DFT results

formula & space group & functional & magnetic moment [Bohr magnetons per atom] \\
\hline
monoclinic Br3FU & C2/m, no. 12 & r²SCAN+rVV10 & 0.40 \\